Simulation summary

compound & symmetry & system & method & result \\
\hline
Nb$_{5}$W$_{4}$ & I4/mmm & -1% (001) biaxial strain & GGA-PBEsol & volume 16.4 Å³/atom \\
SrZrTeO$_{6}$ & P312 & under 6 GPa & HSE & a-axis lattice constant 5.354 Å; c-axis lattice parameter 5.067 Å; mass per unit volume 5.314 g/cm3; mean NN distance 1.992 Å; distance from oxygen to the closest atom in its first coordination shell 1.908 Å; d$_{max}$ from O to its first coordination shell 2.082 Å \\